We ran binary-encounter-Bethe (BEB) theory on G0W0 levels//ωB97X-D3(BJ) on gaseous Se(NMe2)(OH) (name: (dimethylamido)(hydroxo)selenium) (remark: not checked against measurements) and found that its electron-impact TICS at 10 eV is 0.347 Å², its electron-impact TICS at 12 eV is 1.08 Å², its electron-impact TICS at 15 eV is 2.51 Å², its electron-impact TICS at 20 eV is 5.62 Å², its electron-impact TICS at 30 eV is 10.2 Å² and its electron-impact TICS at 50 eV is 13.9 Å².
When the acid dissociation [Ca(C<sub>2</sub>H<sub>7</sub>O<sub>7</sub>P<sub>2</sub>)(H<sub>2</sub>O)<sub>5</sub>]⁺ ⇌ [Ca(C<sub>2</sub>H<sub>6</sub>O<sub>7</sub>P<sub>2</sub>)(H<sub>2</sub>O)<sub>5</sub>] + H⁺ in water (ligand, in any protonation state: 1-hydroxyethane-1,1-diphosphonate) is calculated with r2SCAN-D4/SMD//B3LYP-D4 with no outer waters and a literature proton hydration energy (remark: the same calculation in ωB97M-V/SMD missed its lab check; the method's mean absolute error on like measurements is 4.0 log units), the acid dissociation constant (pKa) at 25 °C is 0.1.
When an O atom (bonded to 2 In and 1 Zn; 2.74 Å from the defect) at interstitial H (charge +1; as a hydroxyl; nearest metals In at 2.5 Å, In at 2.5 Å, In at 2.6 Å, In at 2.7 Å and In at 3.5 Å) in amorphous indium-zinc oxide (1:2 In:Zn) is calculated with HSE06 on r2SCAN geometries (remark: such values missed their lab check; a learned potential made the glass; includes a lasting rearrangement of the glass; the sign means little, as η is near 1), the electric quadrupole coupling constant C_Q of the O-17 nucleus is -4.11 MHz.
We ran PBEsol on r2SCAN+rVV10 geometries on ferroelectric orthorhombic (Pca2_1) Hf<sub>0.5</sub>Zr<sub>0.5</sub>O<sub>2</sub>(111) sandwiched between short-circuited Ir(111) electrodes (6 cation planes thick, ordered alloy, fcc Ir strained to fit the film, abrupt single-domain model, polarization counted from cubic fluorite, with 1/2 O removed for each outermost cation at its top interface, polarized away from the top interface) (remark: not checked against measurements; includes any change in the interface's reconstruction) and found that its relative formation energy ΔE<sub>f</sub> (stoichiometric interface as zero, O<sub>2</sub> reservoir at 0 K, uncorrected) is 2.88 eV per O removed.
We ran r2SCAN+rVV10 on fluorine substituting for oxygen at the 180-degree domain wall on (100) in tetragonal BaTiO<sub>3</sub> (epitaxially strained to SrTiO<sub>3</sub> (a and b fixed), charge state q = +1, defect at fractional coordinates (0.5, 0.5, 0) of the non-polar parent cell, one defect per 65 Å² of wall) and found that its distance from F to its nearest bonded neighbor at the lowest-energy domain-wall site is 2.23 Å, its Bader partial charge of the fluorine atom at its most favorable site at the domain wall is -0.84 e, its shortest bond distance around F in the more stable domain is 2.20 Å and its Bader charge of F in its preferred domain is -0.84 e.
We ran r2SCAN + a Boltzmann size-effect model on Pd3Be [Cmcm] ((101) top surface, current in that plane and perpendicular to [10-1], single crystal with fully diffuse surfaces) (remark: not checked against measurements; its bulk resistivity comes from a calculation that missed its lab check) and found that its 295 K resistivity of a 5 nm-thick film is 19.5 uOhm cm, its 295 K resistivity of a 10 nm-thick film is 12.5 uOhm cm and its 295 K resistivity of a 20 nm-thick film is 8.93 uOhm cm.
When the reaction Rh(Cp)* + O* → Rh* + cyclo[CH(O)CHCHCHCH]* on Rh(100) is calculated with rev-vdW-DF2, the breaking Rh-C bond distance at the TS is 2.15 Å, the forming C-O bond distance at the TS is 1.88 Å, the magnitude of the imaginary frequency at the transition state in the rigid-slab approximation is 435 cm⁻¹, the q<sub>Bader</sub>(ads) at the TS is -0.76 e and the ΔZPE‡ (forward) is -0.10 eV.
When O interstitial near the interfaces of Hf<sub>0.5</sub>Zr<sub>0.5</sub>O<sub>2</sub> on SiO<sub>2</sub> on Si(001) (0.3 Å into the amorphous Hf0.5Zr0.5O2 from interface 2, the first interface of SiO2 with Hf0.5Zr0.5O2, bonded to 1 Hf + 1 O + 1 Zr at charge 0, bonded to 1 Si + 1 Zr at charge -2) is calculated with TASK (remark: one site in one model; shallow levels aren't counted; the defect moves or rebonds away from this site), the most stable charge state over the full Si bandgap is -2 e.
When a C atom (in C2H6In; bonded to 3 H and In; C-In 2.23 Å) of reacted InMe3 (split into C2H6In (on In and P) and CH3 (on P)) on clean InP(110) slab (coverage = 0.68/nm2) is calculated with PBEsol ΔSCF on r2SCAN+rVV10 geometries (remark: not checked against measurements; other products may be lower), the ΔE<sub>B</sub>(C 1s) relative to gas-phase TMIn (C bound to 3 H and In) is -1.22 eV.
We ran HSE06 on r2SCAN geometries on the nearest metal to an H on metal at interstitial H (charge -1) in amorphous multicomponent oxide with In, Ga and Zn cations in a mole ratio of 2:1:2 (remark: such values missed their lab check; a learned potential made the glass; some sites include a lasting rearrangement of the glass; most sites probably have a lower form) and found that its absolute ⁶⁷Zn C_Q (mean of 16 sites where that metal is Zn) is 20.2 MHz, its smallest absolute ⁶⁷Zn NQCC (C_Q) of 16 sites with Zn in that position is 5.5 MHz, its maximum absolute nuclear quadrupole coupling constant C_Q of zinc-67 among 16 sites where that atom is zinc is 39.5 MHz, its 1σ width of the distribution of zinc-67 quadrupolar coupling (C_Q) magnitudes over 16 Zn sites is 8.7 MHz, its average absolute quadrupolar coupling constant C_Q of Zn-67, 12 sites bonded to 3 O and 1 H is 18.7 MHz and its average absolute quadrupolar coupling constant C_Q of Zn-67, 4 sites bonded to 4 O and 1 H is 24.5 MHz.
When an O atom (bonded to 2 Ga and 1 Zn; 3.65 Å from the defect) at an O vacancy holding one H (charge +1; as H on metal; the missing O was bonded to 2 Ga and 1 Zn; nearest metals Ga at 1.9 Å, Zn at 2.0 Å, Ga at 2.5 Å, Ga at 2.5 Å and Zn at 3.5 Å) in amorphous Ga-Zn oxide (Ga:Zn = 2:1) is calculated with LAK on r2SCAN geometries (remark: such values missed their lab check; a learned potential made the glass; includes a lasting rearrangement of the glass), the electric quadrupole coupling constant C_Q of the O-17 nucleus is 4.99 MHz.
We ran r2SCAN+rVV10 on the reaction B-C + CH3OH → B-OCH3 + H-C of one molecule with one B-C bond in a-SiBCN (8 at.% H, Si<sub>28</sub>B<sub>24</sub>N<sub>54</sub>C<sub>8</sub>H<sub>10</sub> supercell) (at one 1.6 Å bond picked as typical, with the attacked B bonded to 2 N and 1 C, and the leaving C to 4 B at angles of 108°, 118° and 119° to the bond, at the transition state) (remark: the glass is a bond-switching model) and found that its imag. freq. (rest of host fixed) is 663 cm⁻¹, its interatomic distance from the attacked B center to the leaving-group C is 1.86 Å, its separation between the B under attack and the incoming molecule's O is 1.63 Å, its distance between the O of the molecule and the transferred H is 1.32 Å and its C(leaving)–H(transferred) distance is 1.25 Å.
We ran r²SCAN on a Zn atom (bonded to 5 O; to 4 O without the defect; 3.85 Å from the defect) at interstitial H (charge -1; as H on metal; nearest metals Zn at 1.6 Å, Zn at 1.6 Å, Ga at 2.7 Å, Ga at 3.0 Å and Ga at 3.4 Å) in amorphous gallium-zinc oxide (1:1 Ga:Zn) (remark: such values missed their lab check; a learned potential made the glass; usually not the lowest form at this charge; includes a lasting rearrangement of the glass) and found that its C_Q (e²qQ/h) of ⁶⁷Zn is 21.2 MHz and its EFG asymmetry parameter η is 0.63.
We ran rev-vdW-DF2 on the dissociation of adsorbed N<sub>2</sub>O into adsorbed NO and N on Ir(111) at an EtCp precoverage of 1.9 nm⁻² (slab area 1.61 × 10⁻¹⁴ cm² per cell) (remark: not checked against measurements; the layer rearranges into a lower form than its reference) and found that its ΔE of reaction with adsorbates at infinite separation is -1.03 eV.
When a complex of As-site Si and a vacant As site in zinc-blende GaAs (total spin moment of 0 μB in the 0 charge state and 1 μB in the -1 charge state) is calculated with HSE06 (remark: one charge is never the lowest (negative U)), the (0/-) level relative to the valence band maximum is 1.11 eV and the (0/-) level's depth below the conduction band minimum is 0.24 eV.
When the surface reaction Mo(CH<sub>2</sub>CHCHCH<sub>2</sub>)<sub>3</sub>_ads → Mo(CH<sub>2</sub>CHCHCH<sub>2</sub>)<sub>2</sub>_ads + CH<sub>2</sub>CHCHCH<sub>2</sub>_ads on Mo(110) with a H precoverage of 11.4 × 10¹⁴ atoms/cm² (slab area 1.75 × 10⁻¹⁴ cm² per cell) is calculated with harmonic transition-state theory on rev-vdW-DF2 (remark: this method missed its lab check on clean surfaces' barriers; the barrier may be far too high, as the path may not begin at the reactant's lowest pose; may be too fast, as any rise to the separated fragments isn't counted), the log10 of the forward rate constant in s⁻¹ at 200 °C is -1.4, the log10 of the forward rate constant in s⁻¹ at 300 °C is 1.3, the log10 of the forward rate constant in s⁻¹ at 400 °C is 3.2 and the log10 γ (reaction probability per gas-phase collision with the surface, no blocking by the layer, 300 °C) is 0.0.
When a MoOI<sub>3</sub> surface species on tetragonal MoSi<sub>2</sub>(110) with Mo and Si in the outermost layer is calculated with rev-vdW-DF2, the d(Mo_ads–Si_surf), shortest is 2.52 Å, the shortest adsorbate-surface Mo-Mo bond length is 2.90 Å, the d(I_ads–Mo_surf), shortest is 2.85 Å, the d(I_ads–Si_surf), shortest is 3.09 Å, the d(O_ads–Mo_surf), shortest is 2.06 Å and the r<sub>max</sub>(Mo–I), adsorbate-internal bonds is 2.86 Å.
When the (101) SnO<sub>2</sub> surface [P4<sub>2</sub>/mnm] (rutile-type, 15.9 Å slab model with two oxygen-terminated surfaces, cut across a 1.03 Å interlayer gap, geometry optimized in the 1×1 cell) is calculated with r²SCAN (remark: may be a surface state), the ionization potential (IP) of the highest occupied state is 7.50 eV.
When a C atom (in CH3AlCl; bonded to 3 H and Al) of the adsorbed product of the step O-H* + AlMe2Cl → O-AlMeCl* + CH4 on amorphous Ta<sub>2</sub>O<sub>5</sub> bearing 4.7 OH groups per square nanometer (coverage = 0.79/nm2) is calculated with HSE06 ΔSCF on r2SCAN+rVV10 geometries (remark: not checked against measurements; one small patch, and a learned potential made the glass; the surface is metastable, as it has a lower form; the product may have lower forms), the ΔBE(C 1s) vs. C bonded to 3 H and Al in AlMe2Cl(g) is -2.31 eV.
We ran RPBE + harmonic transition-state theory on rescaled rev-vdW-DF2 geometries and vibrations on F migration at Cu(100) (toward the bulk) (1.7 F atoms/nm², from the most stable surface site to the most stable site 2.15–4.3 Å below the surface) (remark: not checked against measurements; has an imaginary mode, so a lower structure may lie near; a lower route may have been missed; the saddle leads to a state with a displaced host atom) and found that its log₁₀ k (T = 200 °C, k in s⁻¹) is -20.5, its log₁₀ k (T = 300 °C, k in s⁻¹) is -14.8 and its log₁₀ k (T = 400 °C, k in s⁻¹) is -10.7.
We ran PBEsol on r2SCAN geometries on Ga diffusion via vacancies in Nb<sub>2</sub>N [P-31m] (on the Nb sublattice, in a pair with one Nb vacancy) (remark: the same calculation in r2SCAN missed its lab check) and found that its activation energy of diffusion at a fixed vacancy concentration is 2.81 eV.
When wurtzite Al<sub>0.75</sub>Sc<sub>0.25</sub>N:C,O (2.08% C and 2.08% O on an anion-site basis) (zero stress, single Al<sub>36</sub>Sc<sub>12</sub>CN<sub>46</sub>O SQS, homogeneous polarization switching via the nonpolar h-BN-like phase) is calculated with PBEsol (remark: the same calculation in r2SCAN+rVV10 missed its lab check; real films switch at far lower fields), the theoretical intrinsic coercivity from the steepest slope of the polarization-reversal path, forward is 12.4 MV/cm and the intrinsic coercive field from max. dE/dP along the path, backward switching is 12.1 MV/cm.
When the gas-phase dissociation RhCp(NCMe) → Rh(NCMe) + Cp (NCMe: acetonitrile) is calculated with B2GP-PLYP-D3(BJ)//ωB97X-D3(BJ) (remark: not checked against measurements), the bond dissociation energy at 0 K is 3.90 eV.
We ran r²SCAN on an O atom (bonded to 4 In; to 3 In without the defect; 3.97 Å from the defect) at interstitial H (charge +1; as a hydroxyl; nearest metals Zn at 2.3 Å, In at 2.6 Å, In at 2.6 Å, In at 2.6 Å and In at 3.0 Å) in amorphous multicomponent oxide with In, Ga and Zn cations in a mole ratio of 3:1:1 (remark: such values missed their lab check; a learned potential made the glass; the structure isn't a minimum in HSE06; includes a lasting rearrangement of the glass) and found that its electric quadrupole coupling constant C_Q of the O-17 nucleus is 2.60 MHz and its EFG asymmetry parameter η is 0.44.
When AlAs:Te (F-43m, N_Te = 3.4×10²⁰ cm⁻³, 1.56% of As sites) (without spin-orbit coupling, periodic arrangement of neutral dopant atoms, undoped bulk r2SCAN cell dimensions) is calculated with HSE06 on r2SCAN geometries (remark: this method missed its lab check), the calculated shift in bandgap energy from the undoped to the doped crystal (host-like band edges) is -0.024 eV.
We ran HSE06 on As on Si's site next to Zr on Si's site in alpha-quartz SiO2 [P3221] (charge 0, spin 1/2, about C1 symmetry, nucleus: O with 1 Si at 1.63 Å, 1 As at 1.86 Å and 1 Zr at 2.84 Å, 1.86 Å from the atom with the most spin) (remark: this charge is never the stable one) and found that its p contribution to the site's PAW-sphere spin magnetisation is 0.189 electrons.
When Ga-site vanadium in monoclinic Ga<sub>2</sub>O<sub>3</sub> (q = +2 defects on Ga(oct) sites at 1E20/cm³, excl. free-carrier scattering) is calculated with r2SCAN + T-matrix and Boltzmann transport (remark: this method missed its lab check on dopants that give free carriers; the change in the bonds probably reaches beyond the atoms calculated; the longest shear waves are probably too slow), the avg. phonon-defect scattering rate (ΔM only, f = 1 THz) is 0.0057 ns⁻¹.
When perovskite SrZrO3 with 1 In for Zr and 1 Nb for Zr in 8 formula units (lowest arrangement found, stress-free, space group P-1) is calculated with r2SCAN+rVV10 (remark: not checked against measurements), the calculated band-gap energy is 3.2 eV.
We ran ωB97M-V//ωB97X-D3(BJ) on the product complex of the gas-phase ligand exchange Pt(CH3)3Cp + Al(CH3)3 → Pt(CH3)4 + Al(CH3)2Cp (multiplicity: singlet) (remark: not checked against measurements) and found that its enthalpy relative to the separated reactants at 298 K is -22.4 kJ mol⁻¹.
When the Co solute atom at the (0001) surface of Ru [P6<sub>3</sub>/mmc] ((01-19) vicinal slab, no reconstruction, alternating A/B steps, avg. terrace width 10.5 Å, step type: B (close-packed, triangular microfacet), 1 Co per 8.1 Å of step, site: step-edge Ru (substitutional)) is calculated with PBEsol (remark: converged only to about 0.04 eV), the change in work function (Φ − Φ<sub>clean</sub>) is 0.01 eV.
We ran DD-r2SCAN on Se-site As in zinc-blende ZnSe (total spin moment of 1 μB in the 0 charge state and 0 μB in the -1 charge state) and found that its ΔQ in the one-dimensional configuration coordinate diagram (0/-1) is 2.90 amu^½ Å and its maximum displacement of any atom between the q = 0 and q = -1 geometries is 0.19 Å.
When a complex of Zr-site Ga and Zr-site La in monoclinic ZrO<sub>2</sub> [P2<sub>1</sub>/c] (charge -1, spin 1/2, about C1 symmetry, nucleus: O with 1 O at 2.12 Å and 3 Zr at 2.14 to 2.18 Å, with the most spin) is calculated with r2SCAN on HSE06 geometries (remark: this charge is never the stable one; in a test radical the isotropic part was over 25% off the all-electron value), the ¹⁷O A<sub>iso</sub> is -95.0 MHz and the ¹⁷O anisotropic hfi parameter (A∥ − a)/2 is -79.3 MHz.